Calculated properties

1. rhombohedral Ag$_2$Ga$_3$Al$_3$ (R32): r2SCAN formation energy from the elements 0.1 eV atom⁻¹
2. tetragonal La$_4$N$_3$ (I4/mmm): PBEsol formation energy from the elements -1.2 eV atom⁻¹
3. rhombohedral B$_5$PAsSb$_3$ (R3m): SevenNet-0 (machine-learned potential) formation energy from the elements 0.2 eV atom⁻¹
4. monoclinic ZnAu$_2$Al (Cm): PET-OMAD-S (machine-learned potential) formation energy from the elements -0.3 eV atom⁻¹
5. tetragonal Mn$_2$Pt$_3$ (I4/mmm): LDA (remark: not the ground state; doubtful: it relaxed to a cell whose proportions differ from the given one's by over 8%) formation energy from the elements -0.1 eV atom⁻¹
6. tetragonal LaNi$_2$Ga$_2$ (I4/mmm): PBEsol formation energy from the elements -0.5 eV atom⁻¹
7. hexagonal WTiS$_2$Se$_2$ (P$\bar{6}$m2): SevenNet-l3i5 (machine-learned potential) (remark: doubtful: it includes the strain energy of another functional's geometry) formation energy from the elements -0.9 eV atom⁻¹
8. orthorhombic Pb$_2$AlTaO$_6$ (Pmm2): HSE06 (remark: doubtful: it includes the strain energy of another functional's geometry) formation energy from the elements -2.3 eV atom⁻¹
9. BaZrAs2O8 (C2/m): SevenNet-0 (machine-learned potential) formation energy from the elements -2.2 eV atom⁻¹
10. monoclinic SnGe$_6$C (Pm): LDA (remark: doubtful: it includes the strain energy of another functional's geometry) formation energy from the elements 0.3 eV atom⁻¹
11. trigonal Ga$_6$N$_5$As (P31m): LDA formation energy from the elements -0.6 eV atom⁻¹
12. Sc3MgAg2 (P4/mmm): r2SCAN+SOC formation energy from the elements -0.2 eV atom⁻¹
13. trigonal SrLaAu$_2$P$_2$ (P$\bar{3}$m1): PBEsol formation energy from the elements -1.0 eV atom⁻¹
14. rhombohedral Cu$_3$Co (R$\bar{3}$m): vdW-DF-C09 (remark: doubtful: it includes the strain energy of another functional's geometry) formation energy from the elements 0.2 eV atom⁻¹
15. Zn2GeSiBiSb3 (P1): BEEF-vdW formation energy from the elements 0.0 eV atom⁻¹
16. tetragonal K$_2$PtH$_4$ (I4/mmm): HSE06 formation energy from the elements -0.5 eV atom⁻¹
17. Cu4TiS4 (I-42m): PET-OMat-S (machine-learned potential) formation energy from the elements -0.6 eV atom⁻¹
18. tetragonal ZrNbGa$_2$Sb$_2$ (P4mm): r2SCAN+SOC formation energy from the elements -0.4 eV atom⁻¹
19. tetragonal HfZrAg$_2$Cu$_2$Al$_2$ (P$\bar{4}$m2): TM (remark: doubtful: it includes the strain energy of another functional's geometry) formation energy from the elements -0.2 eV atom⁻¹
20. orthorhombic HfAuIn (Cmcm): TM formation energy from the elements -0.3 eV atom⁻¹
21. orthorhombic Sc$_2$Ti$_2$SiGe (Imma): r2SCAN formation energy from the elements -0.8 eV atom⁻¹
22. tetragonal TaCo$_2$Ni (P4/mmm): MACE-MPA-0 (machine-learned potential) formation energy from the elements -0.3 eV atom⁻¹
23. rhombohedral RbBa$_2$TlI$_6$ (R3): LDA (remark: doubtful: it includes the strain energy of another functional's geometry) formation energy from the elements -1.7 eV atom⁻¹
24. tetragonal PtPdNi$_2$Si$_2$ (P4mm): HSE06 formation energy from the elements -0.8 eV atom⁻¹
25. monoclinic MgHg$_3$SeTe$_2$S (Pm): WC formation energy from the elements -0.4 eV atom⁻¹
26. orthorhombic La$_2$AlGa (Amm2): MS0 formation energy from the elements -0.5 eV atom⁻¹
27. Nb7Ir (I4/mmm): PBEsol formation energy from the elements -0.2 eV atom⁻¹
28. tetragonal Ba$_2$HfS$_2$Te$_2$ (I4/mmm): r2SCAN-L (remark: doubtful: it includes the strain energy of another functional's geometry) formation energy from the elements -2.0 eV atom⁻¹
29. tetragonal TiTa$_2$N (P4/nmm): SCAN+rVV10 formation energy from the elements -0.9 eV atom⁻¹
30. tetragonal YNiCdSi$_2$ (I$\bar{4}$m2): mBEEF formation energy from the elements -0.4 eV atom⁻¹
31. trigonal InGa$_2$Al$_3$Se$_3$S$_3$ (P31m): r2SCAN+D3(BJ) formation energy from the elements -0.8 eV atom⁻¹
32. monoclinic In$_3$GaP$_2$Sb$_2$ (Cm): r2SCAN+rVV10 (remark: doubtful: it includes the strain energy of another functional's geometry) formation energy from the elements -0.2 eV atom⁻¹